Computed values

[r²SCAN] Cd₁₁Mg₄SnTe₁₆ (101) [#121]: surface energy γ = 0.2 J/m2